Simulation summary

Task: estimate the r2SCAN meta-GGA result for Mn5Ge4O18 (C2/m).
Answer: average volume per atom 11.8 Å3/atom

Q: What does r2SCAN meta-GGA give for monoclinic O<sub>6</sub>Pb<sub>2</sub>Zr (P2<sub>1</sub>/c, no. 14)?
A: The modulus of elasticity in shear is 66 GPa and the modulus of elasticity is 176 GPa.